Computed values

With r2SCAN+rVV10, we obtain for Pd5PtSe12 [C2/m] a nearest neighbours (Pd–Se) of 2.51 Å and a nearest neighbours (Pt–Se) of 2.51 Å.